DFT results

crystal; symmetry; system; functional; remark; result
RhAl; Pm-3m; (210) surface, outer planes as cut: Rh/Al/Rh/Al at depths of 0.0/0.7/1.3/2.0 Å; optB88-vdW//rev-vdW-DF2; not checked against measurements; workfunction 4.58 eV
gas-phase negative ion formation via e⁻ + CHI3 → CI3 + H⁻; -; -; B2GP-PLYP-D3(BJ)//ωB97X-D3(BJ); not checked against measurements; thermodynamic threshold energy at 0 K 3.29 eV
α-cristobalite SiO2(101) with 4.9 NH2 per nm²; -; "band of the N-C stretch of CH2 bonded to C and N (mixed with the N-C stretch of CH3 bonded to N; skeletal bend at Hf bonded to five N; 2 modes per cell) at the reacting site after the step N-H* + Hf(NEtMe)4 → N-Hf(NEtMe)3* + HNEtMe, 1.6 nm² cell"; r2SCAN+rVV10; "not checked against measurements; one of several forms of this termination; the product may have lower forms"; out-of-plane IR intensity per cell 40 km/mol
reaction Ga(C2H5)3(g) + SiH4(g) → Ga(C2H5)2(SiH3)(g) + C2H6(g); -; -; ωB97M-V//ωB97X-D3(BJ); -; "Eckart tunnelling correction κ for the highest-energy TS at 100 °C 4.8; Eckart tunnelling correction κ for the highest-energy TS at 200 °C 2.4; Eckart tunnelling correction κ for the highest-energy TS at 300 °C 1.8; Eckart tunnelling correction κ for the highest-energy TS at 400 °C 1.5"
amorphous InGaZnO4; -; "Ga atom (bonded to 4 O; 3.92 Å from the defect) at an O vacancy holding one H (charge -1; as H on metal; the missing O was bonded to 1 In, 1 Ga and 1 Zn; nearest metals Ga at 1.4 Å, In at 1.7 Å, Zn at 2.2 Å, Zn at 3.3 Å and In at 3.5 Å)"; HSE06 on r2SCAN geometries; "such values missed their lab check; a learned potential made the glass; metals trap two of the electrons, and in HSE06 such forms are almost never as stable as charge +1"; quadrupole interaction constant C_Q of the ⁷¹Ga nucleus 22.7 MHz
C11b Ti2Pd; -; r2SCAN lattice parameters and atomic positions; PBEsol + Boltzmann transport with a constant mean free path; the same calculation in r2SCAN missed its lab check; "ordinary Hall coefficient for B ∥ a and ωcτ ≪ 1 at 295 K (RH < 0 for electrons) 0.431 ×10⁻¹⁰ m³/C; ordinary Hall resistivity per unit field ρH/B at 295 K for weak B along c (negative for electron-like conduction) -0.246 ×10⁻¹⁰ m³/C; direction-averaged ordinary low-field Hall coefficient RH at 295 K (negative for electrons) 0.205 ×10⁻¹⁰ m³/C"
YF3(010); -; ligand transfer F* + Al(CH3)3 → CH3* + AlF(CH3)2, which hands CH3 to a top Y atom (originally bonded to 8 F), 1.66 nm² cell; RPBE//r2SCAN+rVV10; not checked against measurements; "binding energy of the reactant on the surface before reaction (negative if bound) 0.07 eV; overall reaction energy, separated reactants to separated products 0.90 eV; final-state energy before desorption, relative to the separated reactants 0.30 eV; ΔE_des of the gaseous product 0.60 eV"
hafnium (Hf); P63/mmc, no. 194; H in an interstitial position, lowest-energy site, H coordinated by 4 Hf; r2SCAN; -; "minimum H-Hf distance 1.98 angstrom; distance between the H atom and the closest Hf site of the perfect lattice 1.93 angstrom"
PZT 50/50 (Pb2ZrTiO6); R3m, no. 160; Zn substituting for Pb, at the 3a Wyckoff position with 9 O nearest neighbours, average distance 2.77 Å; r2SCAN; -; "number of unpaired electrons in the +1 charge state 1; number of unpaired electrons in the 0 charge state 0.0; number of unpaired electrons in the -2 charge state 0.0"
Si0.5Ge0.5(100)-(2×1), with one H on each dimer atom versus amorphous SiO2 with 4.1 OH per nm²; -; initial uptake of PH3 with no inhibitor, under 10 Pa of precursor; transition-state theory on ωB97M-V//r2SCAN+rVV10 (no better than guessing on published processes); "r2SCAN+rVV10 missed its lab check on sticking probabilities; first steps on ideal surfaces, not a film's selectivity; one patch of a glass that a learned potential made; the limits are for a further step that takes 1 s or no time; the slab has a lower form; this approach missed its lab check on selectivity"; "lower-bound Δlog₁₀(uptake rate) at 400 °C (H-terminated SiGe minus SiO2) 3.3; lower-bound Δlog₁₀(uptake rate) at 500 °C (H-terminated SiGe minus SiO2) 2.6; lower-bound Δlog₁₀(uptake rate) at 600 °C (H-terminated SiGe minus SiO2) 1.1; upper bound on log₁₀[r_uptake(H-terminated SiGe)/r_uptake(SiO2)] at T = 400 °C 6.3; upper bound on log₁₀[r_uptake(H-terminated SiGe)/r_uptake(SiO2)] at T = 500 °C 6.8; upper bound on log₁₀[r_uptake(H-terminated SiGe)/r_uptake(SiO2)] at T = 600 °C 6.6"
Al(NMe2)3 adsorbed on amorphous Al2O3 with 7.2 OH per nm²; -; coverage 0.90 per nm², reacted: AlC6H19N3 (with H from the surface, on Al and O); RPBE-D3//r2SCAN+rVV10; "not checked against measurements; one small patch, and a learned potential made the glass; counts from the monomer, though the vapour can be largely dimers; the surface is metastable, as it has a lower form; other products may be lower"; E_ads for reactive adsorption from the gas phase (negative if exothermic) -3.09 eV
pristine (-111) facet of m-ZrO2; -; "Cl atom (in AlCl2; bonded to Al, and to Zr of the surface) of reacted AlCl3 (split into AlCl2 (on O and Zr) and Cl (on Zr)), areal coverage of 0.75 per square nanometer"; HSE06 ΔSCF on r2SCAN+rVV10 geometries; "its lab check passed, but had no case like this; other products may be lower"; BE(Cl 2p3/2) relative to E_vac of the surface prior to adsorption (single-line experimental calibration) 204.31 eV
1,3-cyclohexadiene adsorbed on bare Cu(111); -; undissociated, 1.14 molecules/nm²; rev-vdW-DF2; -; shortest adsorbate–surface C–Cu distance 2.32 angstrom
an isolated pair of neutral Ga and Br atoms; -; lowest electronic state found, classical scattering by the repulsive part of the potential, by centre-of-mass energy; scalar-relativistic LDA; not checked against measurements; "cross section for momentum transfer at an energy of 100 eV 3.88 Å²; cross section for momentum transfer at an energy of 300 eV 2.42 Å²; cross section for momentum transfer at an energy of 1000 eV 1.36 Å²; cross section for momentum transfer at an energy of 3000 eV 0.706 Å²"
titanium nitride (TiN); Fm-3m, no. 225; unsupported 1.06-nm-thick nanosheet with (100) faces, made, 5 monolayers; PBEsol on rescaled r2SCAN geometries; this method missed its lab check on elements' work functions; electron work function 2.93 eV
H/Ge(100)-(2×1) with H-Ge-Ge-H dimers; -; "etch step (*Ge)GeF3 + HF(g) + H2O(g) → *GeH + GeF4(g) + H2O(g) (HF breaking the last Ge-Ge back bond, with H2O as the proton's relay; once the site has reacted with 2 HF), periodic slab with a lateral area of 1.28 nm²"; r2SCAN+rVV10; its k-points omit Γ, so the gap may be too wide; "highest occupied level of the slab relative to the vacuum level before reaction -5.47 eV; pre-reaction lowest unoccupied energy level of the slab with respect to vacuum -3.99 eV"
SiH2Br2_ads → SiHBr2_ads + H_ads on silicon-terminated TaSi2(10-12); -; -; r2SCAN+rVV10//rev-vdW-DF2; "the same calculation in rev-vdW-DF2 missed its lab check; it probably has a faster way to split"; "activation barrier relative to the adsorbed reactant 0.03 eV; apparent activation energy relative to the gas-phase reactant -0.97 eV"
gas-phase reaction W(O)HCl3 → WOCl2 + HCl; -; -; r2SCAN-D4//PBE0-D3(BJ); "not checked against measurements; the products need a change of spin"; single-step enthalpy barrier at 298 K 201.0 kJ mol⁻¹
(2×2)-O_hcp/Ru(0001) at θ_O = 0.25; -; "surface Ru atom (bonded to H and 9 Ru, and to Si of the adsorbate; 1.2 Å below the adsorbate-free surface's top heavy atom) beside reacted SiH4 (split into SiH2 (on Ru) and 2 × H (on Ru)), areal coverage of 0.99 per square nanometer"; RPBE ΔSCF on r2SCAN+rVV10 geometries; "its lab check passed, but had no case like this; other products may be lower"; "EB(Ru 3d5/2) (EF = 0, calibrated to one experimental line) 279.72 eV; XPS chemical shift of Ru 3d5/2 from the substrate component -0.27 eV"
ZrO2:Er (Pca2₁, 18.8% cation-site substitution, 4.69% of O sites vacant for charge balance); -; fully relaxed Zr26Er6O61 supercell, one special quasi-random structure; r2SCAN+rVV10; "the polar phase is strongly distorted; a more distorted form of the stress-free polar phase is lower"; "volume per cation 34.60 Å^3; mean polar shift of the anions from ideal fluorite positions 0.176 angstrom"
interstitial H in amorphous In-Ga-Zn oxide (In:Ga:Zn = 1:1:4); -; 156-atom sample no. 5; HSE06 (relaxed in HSE06); "a learned potential made the glass; the activation energy is too high, to judge by measurements"; minimax barrier for long-range diffusion starting at the lowest-energy site, charge state +1 1.46 eV
HfO2:Ni (Pca2₁, 3.12% cation-site substitution, 1.56% of O sites vacant for charge balance); -; σ = 0, one Hf31NiO63 SQS supercell, coherent polarization reversal with polar/spacer layer exchange; r2SCAN; "not checked against measurements; another path to the same state is lower"; polarisation switching barrier 73.0 meV per formula unit
amorphous In-Ga-Zn-O (In:Ga:Zn = 2:1:1); -; "O atom (bonded to 2 In and 1 Zn; 3.39 Å from the defect) (the lower in coupling of 2 such) at an O vacancy (charge +2; the missing O was bonded to 4 In; nearest metals In at 2.1 Å, In at 2.2 Å, In at 2.6 Å, In at 2.9 Å and In at 3.5 Å)"; r2SCAN; "such values missed their lab check; a learned potential made the glass"; "¹⁷O quadrupolar coupling constant C_Q 3.24 MHz; asymmetry ηQ of the quadrupole coupling tensor 0.65"
hafnium nitride (HfN); Fm-3m, no. 225; F bound to the Hf vacancy; RPBE on rescaled r2SCAN geometries; not checked against measurements; "common logarithm of the vacancy content per matrix atom that puts half of the F in F–vacancy complexes at 100 °C -21.8; common logarithm of the vacancy content per matrix atom that puts half of the F in F–vacancy complexes at 400 °C -12.6; common logarithm of the vacancy content per matrix atom that puts half of the F in F–vacancy complexes at 800 °C -8.4"
GaN (P63mc) with Se on 2.78% of the N sites (1.2×10²¹ cm⁻³); -; periodic array of neutral dopants, at the undoped r2SCAN lattice, no spin-orbit coupling; TASK on r2SCAN geometries; not checked against measurements; free-electron-to-donor ratio n/ND 1
one Cu atom on a free-standing graphene membrane with a N-substituted one-ring nanopore (6 C atoms missing, 6 rim atoms replaced by N); -; adsorption configuration, supercell of 66 atoms excluding the adatom; r2SCAN+rVV10; -; E_vac − EF on the atom's side 4.03 eV
antiparallel-stacked PtSe2 bilayer in the AbC AcB configuration; -; with -4% biaxial strain applied, stacking notation starts at the bottom, capitals mark anions; rev-vdW-DF2 with spin-orbit coupling; not checked against measurements; ⟨φ⟩_top − ⟨φ⟩_bottom (layer averages of the electrostatic potential at the atoms) 65.0 mV
1st intermediate of Ge-Si cleavage by aq. HF2⁻ (Ge(SiH3)(OH)2-SiH3, cluster model for SiGe); -; "1 further explicit water, etchant at 1 mol/L, associative path; at this point: adduct"; B3LYP-D4/C-PCM; -; "r(Ge–Si_leaving) 2.392 angstrom; length of the new Ge-F bond 2.116 angstrom; bond angle between the newly attached and departing groups 83 degrees"
gallium nitride (GaN); -; pair made of Sn substituting for Ga and F substituting for N, charge +1, atom: F with 3 Ga at 2.01 to 2.08 Å and 2 N at 2.56 Å, part of the defect; r2SCAN; -; ground-state Bader charge of F -0.85 e
amorphous Ga-Zn oxide (Ga:Zn = 5:1); -; "Ga atom (bonded to 5 O; 3.61 Å from the defect) at interstitial H (charge +1; as a hydroxyl; nearest metals Ga at 2.4 Å, Ga at 2.6 Å, Ga at 2.6 Å, Ga at 2.8 Å and Ga at 3.4 Å)"; r2SCAN; "such values missed their lab check; a learned potential made the glass; includes a lasting rearrangement of the glass"; "quadrupole interaction constant C_Q of the ⁷¹Ga nucleus 14.9 MHz; asymmetry ηQ of the quadrupole coupling tensor 0.49"
tungsten disilicide (WSi2); -; (3 3 -2) free surface, C11b structure, unreconstructed, vicinal to (110), second lowest-energy edge termination in PBEsol at midway chemical potentials, whose least coordinated atom is Si with 5 neighbours, stoichiometric; r2SCAN+rVV10 on rescaled PBEsol geometries; not checked against measurements; workfunction 4.50 eV
gas-phase reaction Ba(OEt)2 → Ba(OH)(OEt) + C2H4; -; -; transition-state theory on PBE0-D3(BJ); not checked against measurements; "log10(k∞/s⁻¹) at 200 °C -13.9; log10(k∞/s⁻¹) at 300 °C -9.1; log10(k∞/s⁻¹) at 400 °C -5.7"